First-principles data

Crystal; Space group; Method; Result; measured
BaY2Si2O7F2; P-1; DFT-HSE06; "theoretical Eg (direct) 6.93 eV; theoretical SOC-corrected band gap 6.93 eV"; -
cesium calcium chromium chloride CsCaCrCl6; P312; DFT-HSE06; theoretical Eg (direct) 4.29 eV; -
strontium calcium hafnium oxide SrCaHf2O6; Pmc2_1; DFT-r2SCAN; "theoretical Eg (direct) 4.91 eV; theoretical SOC-corrected band gap 4.82 eV"; -
strontium magnesium hydride SrMg2H6; P4/mmm; DFT-r2SCAN; theoretical Eg (direct) 3.27 eV; -
Rb5SbO5; C2; DFT-HSE06; "theoretical Eg (direct) 2.94 eV; theoretical SOC-corrected band gap 2.75 eV; theoretical lowest direct bandgap including spin-orbit interaction 2.94 eV"; -
UNI; P4/nmm; DFT-HSE06; theoretical Eg (direct) 1.26 eV; -
qtz-C8H4F6N4Zn; -; DFT-HSE06; "theoretical Eg (direct) 5.78 eV; theoretical SOC-corrected band gap 5.70 eV"; -
potassium sodium copper phosphide K3NaCu2P2; Pm; DFT-HSE06; "theoretical Eg (direct) 1.95 eV; theoretical SOC-corrected band gap 1.67 eV"; -
lithium uranium selenide Li2USe3; Cmmm; DFT-HSE06; theoretical Eg (direct) 2.48 eV; -
C2H3CuN4; P21/c; DFT-HSE06; "theoretical Eg (direct) 4.05 eV; theoretical SOC-corrected band gap 4.01 eV"; -
Mg4Sb2O9; P-3c1; DFT-HSE06; "theoretical Eg (direct) 4.86 eV; theoretical SOC-corrected band gap 4.83 eV; theoretical lowest direct bandgap including spin-orbit interaction 4.85 eV"; -
C4H4Br2CuN8O6; P2_1/c; DFT-HSE06; theoretical Eg (direct) 3.67 eV; -
gallium chromium titanium selenide GaCrTi3Se8; R3m; DFT-HSE06; theoretical Eg (direct) 1.17 eV; -
C28H28N4O2S2; P-1; DFT-HSE06; "theoretical Eg (direct) 3.09 eV; theoretical SOC-corrected band gap 3.09 eV"; -
C6H15Cl3N3Sc; P2_1/m; DFT-HSE06; "theoretical Eg (direct) 6.08 eV; theoretical SOC-corrected band gap 6.01 eV"; -
CoFeAlS4; P4122; DFT-r2SCAN; theoretical Eg (direct) 0.49 eV; -
PuOBr2; Immm; DFT-HSE06; theoretical Eg (direct) 2.77 eV; -
clathrate-I Si; -; DFT-HSE06; "theoretical Eg (direct) 1.89 eV; theoretical SOC-corrected band gap 1.89 eV"; Si (phase not stated): smallest direct gap = 3.4 eV (4.2 K, at the Γ point), band gap = 1.1 eV (indirect, bulk)
MoP2O7; P2_1/c; DFT-HSE06; theoretical Eg (direct) 1.93 eV; -
ZnAl2Se2S2; Pm; DFT-HSE06; "theoretical Eg (direct) 3.00 eV; theoretical SOC-corrected band gap 3.01 eV"; -
ordered HgBr0.5Cl0.5; I4mm; r2SCAN+rVV10; "theoretical Eg (direct) 3.18 eV; theoretical SOC-corrected band gap 2.38 eV"; -
rubidium lithium beryllium fluoride RbLi2Be2F7; P2_1/c; DFT-HSE06; "theoretical Eg (direct) 9.77 eV; theoretical SOC-corrected band gap 9.71 eV"; -
BaTiTeO6; P312; GW (G0W0@r2SCAN); "theoretical Eg (direct) 4.93 eV; QP renormalization factor Z_VBM 0.76; Z(CBM) 0.77; theoretical SOC-corrected band gap 4.93 eV; theoretical lowest direct bandgap including spin-orbit interaction 4.93 eV"; -
Sr3Fe2IrO9; P-3m1; DFT-HSE06; theoretical Eg (direct) 1.64 eV; -
C5H5N3OS; P2_1/c; DFT-HSE06; "theoretical Eg (direct) 4.20 eV; theoretical SOC-corrected band gap 4.20 eV"; -
Sr(OH)I·4H2O; P-1; r2SCAN+rVV10; "theoretical Eg (direct) 3.93 eV; theoretical SOC-corrected band gap 3.79 eV"; -
strontium zinc uranium sulfide Sr2ZnUS5; Cmc2_1; DFT-HSE06; theoretical Eg (direct) 2.04 eV; -
CsLa(SO4)2; P2_1/c; DFT-HSE06; "theoretical Eg (direct) 7.62 eV; theoretical SOC-corrected band gap 7.53 eV"; -
potassium cerium scandium selenide K2CeScSe4; P2/m; DFT-HSE06; theoretical Eg (direct) 2.54 eV; -
(ClO2)SbF6; P2/c; DFT-HSE06; "theoretical Eg (direct) 4.14 eV; theoretical SOC-corrected band gap 4.14 eV; theoretical lowest direct bandgap including spin-orbit interaction 4.14 eV"; -
Ag2GeTe3; Cmc2_1; DFT-HSE06; "theoretical Eg (direct) 0.72 eV; theoretical SOC-corrected band gap 0.44 eV; theoretical lowest direct bandgap including spin-orbit interaction 0.45 eV"; Ag2GeTe3 (phase not stated): band gap = 0.25 eV (electrical)
GaSbO3; Cc; DFT-HSE06; "theoretical Eg (direct) 3.46 eV; theoretical SOC-corrected band gap 3.39 eV; theoretical lowest direct bandgap including spin-orbit interaction 3.44 eV"; -